crystal	system	theory	remark	result
non-crystalline In-Zn oxide of metal composition In:Zn = 5:1	In atom (bonded to 6 O; 2.65 Å from the defect) at interstitial H (charge -1; as a hydroxyl; nearest metals In at 2.6 Å, In at 3.0 Å, In at 3.0 Å, In at 3.3 Å and In at 3.3 Å)	LAK on r2SCAN geometries	such values missed their lab check, which had only other elements; a learned potential made the glass; the structure isn't a minimum in HSE06; it may ionize in a larger cell; metals trap two of the electrons, and in HSE06 such forms are almost never as stable as charge +1; includes a lasting rearrangement of the glass	¹¹⁵In nuclear quadrupole coupling constant (C_Q) 82 MHz
non-crystalline In-Zn oxide of metal composition In:Zn = 2:1	In atom (bonded to 6 O; 2.82 Å from the defect) at interstitial H (charge -1; as a hydroxyl; nearest metals Zn at 2.1 Å, Zn at 2.4 Å, In at 2.7 Å, In at 2.8 Å and In at 2.9 Å)	HSE06 on r2SCAN geometries	such values missed their lab check, which had only other elements; a learned potential made the glass; it may ionize in a larger cell; metals trap two of the electrons, and in HSE06 such forms are almost never as stable as charge +1; the sign means little, as η is near 1	¹¹⁵In nuclear quadrupole coupling constant (C_Q) -199 MHz
In2O3 in the amorphous phase	In atom (bonded to 5 O; 4.00 Å from the defect) at interstitial H (charge -1; as a hydroxyl; nearest metals In at 2.6 Å, In at 2.7 Å, In at 2.7 Å, In at 2.7 Å and In at 2.9 Å)	HSE06 on r2SCAN geometries	such values missed their lab check, which had only other elements; a learned potential made the glass; it may ionize in a larger cell; metals trap two of the electrons, and in HSE06 such forms are almost never as stable as charge +1	¹¹⁵In nuclear quadrupole coupling constant (C_Q) -123 MHz
low-density amorphous InGaZnO4 (5.24 g/cm³)	In atom (neighbours O at 2.13, 2.15, 2.16 and 2.32 Å; H at 1.75 Å; nearest metal Ga at 3.00 Å; 1.75 Å from the defect) at an O vacancy holding one H (charge -1; as H on metal; the missing O was bonded to 1 In, 1 Ga and 1 Zn; nearest metals Ga at 1.5 Å, Zn at 1.7 Å, In at 2.3 Å, Zn at 3.0 Å and Zn at 3.3 Å)	HSE06 on r2SCAN geometries	such values missed their lab check, which had only other elements; a learned potential made the glass; it may ionize in a larger cell; metals trap two of the electrons, and in HSE06 such forms are almost never as stable as charge +1	¹¹⁵In nuclear quadrupole coupling constant (C_Q) -218 MHz; η (EFG) 0.42
non-crystalline In-Ga oxide of metal composition In:Ga = 2:1	In atom (bonded to 5 O and 1 H; to 6 O without the defect; 2.21 Å from the defect) at an O vacancy holding two H (charge 0; as two H on metals; the missing O was bonded to 4 In; nearest metals In at 2.2 Å, In at 2.2 Å, In at 2.3 Å, In at 2.4 Å and Ga at 3.7 Å)	HSE06 on r2SCAN geometries	such values missed their lab check, which had only other elements; a learned potential made the glass	¹¹⁵In nuclear quadrupole coupling constant (C_Q) -182 MHz
amorphous indium gallium zinc oxide with an atomic ratio of In:Ga:Zn = 3:2:1	In atom (bonded to 5 O; to 6 O without the defect; 3.79 Å from the defect) at an O vacancy holding one H (charge -1; as H on metal; the missing O was bonded to 4 In; nearest metals In at 1.9 Å, In at 2.1 Å, In at 2.4 Å, In at 2.9 Å and Ga at 3.5 Å)	r²SCAN	such values missed their lab check, which had only other elements; a learned potential made the glass; it may ionize in a larger cell; metals trap two of the electrons, and in HSE06 such forms are almost never as stable as charge +1	¹¹⁵In nuclear quadrupole coupling constant (C_Q) 304 MHz; η (EFG) 0.21
non-crystalline In-Ga oxide of metal composition In:Ga = 1:1	In atom (bonded to 6 O; 3.16 Å from the defect) at interstitial H (charge -1; as a hydroxyl; nearest metals Ga at 2.3 Å, Ga at 2.5 Å, In at 2.5 Å, In at 3.2 Å and In at 3.2 Å)	LAK on r2SCAN geometries	such values missed their lab check, which had only other elements; a learned potential made the glass; metals trap two of the electrons, and in HSE06 such forms are almost never as stable as charge +1; includes a lasting rearrangement of the glass	¹¹⁵In nuclear quadrupole coupling constant (C_Q) -239 MHz
non-crystalline In-Ga oxide of metal composition In:Ga = 3:1	In atom (bonded to 6 O at 2.13 to 2.35 Å), quenched, defect-free, sample ID 6	LAK on r2SCAN geometries	such values missed their lab check, which had only other elements; a learned potential made the glass	¹¹⁵In nuclear quadrupole coupling constant (C_Q) 78 MHz
amorphous indium gallium zinc oxide with an atomic ratio of In:Ga:Zn = 2:3:1	In atom (with a share of the trapped electrons; neighbours O at 2.18, 2.19, 2.23 and 2.24 Å; nearest metal Ga at 2.69 Å; 3.87 Å from the defect) at an O vacancy holding one H (charge -1; as H on metal; the missing O was bonded to 1 In, 1 Ga and 2 Zn; nearest metals Zn at 1.8 Å, Zn at 1.9 Å, Ga at 2.1 Å, In at 2.4 Å and In at 3.4 Å)	r²SCAN	such values missed their lab check, which had only other elements; a learned potential made the glass; metals trap two of the electrons, and in HSE06 such forms are almost never as stable as charge +1	¹¹⁵In nuclear quadrupole coupling constant (C_Q) -162 MHz; η (EFG) 0.87
non-crystalline In-Zn oxide of metal composition In:Zn = 1:1	In atom (bonded to 5 O; 3.89 Å from the defect) at interstitial H (charge -1; as H on metal; nearest metals In at 1.8 Å, In at 2.7 Å, Zn at 2.9 Å, In at 2.9 Å and Zn at 3.5 Å)	r²SCAN	such values missed their lab check, which had only other elements; a learned potential made the glass; the structure isn't a minimum in HSE06; usually not the lowest form at this charge	¹¹⁵In nuclear quadrupole coupling constant (C_Q) -188 MHz; η (EFG) 0.70
amorphous indium gallium zinc oxide with an atomic ratio of In:Ga:Zn = 10:1:1	In atom (with a share of the trapped electrons; neighbours O at 2.09, 2.21, 2.32 and 2.38 Å; nearest metal In at 3.03 Å; 2.85 Å from the defect) at interstitial H (charge -1; as a hydroxyl; nearest metals Zn at 2.5 Å, In at 2.6 Å, In at 2.8 Å, In at 2.9 Å and In at 3.3 Å)	LAK on r2SCAN geometries	such values missed their lab check, which had only other elements; a learned potential made the glass; it may ionize in a larger cell; metals trap two of the electrons, and in HSE06 such forms are almost never as stable as charge +1	¹¹⁵In nuclear quadrupole coupling constant (C_Q) -403 MHz; η (EFG) 0.25
amorphous indium gallium zinc oxide with an atomic ratio of In:Ga:Zn = 3:1:1	In atom (bonded to 6 O at 2.11 to 2.41 Å), quenched, defect-free, sample ID 7	r2SCAN with semicore states	such values missed their lab check, which had only other elements; a learned potential made the glass	¹¹⁵In nuclear quadrupole coupling constant (C_Q) -208 MHz
non-crystalline In-Zn oxide of metal composition In:Zn = 1:2	In atom (bonded to 6 O; to 5 O without the defect; 2.66 Å from the defect) at interstitial H (charge +1; as a hydroxyl; nearest metals Zn at 2.3 Å, Zn at 2.5 Å, In at 2.7 Å, In at 2.7 Å and In at 2.7 Å)	LAK on r2SCAN geometries	such values missed their lab check, which had only other elements; a learned potential made the glass	¹¹⁵In nuclear quadrupole coupling constant (C_Q) 282 MHz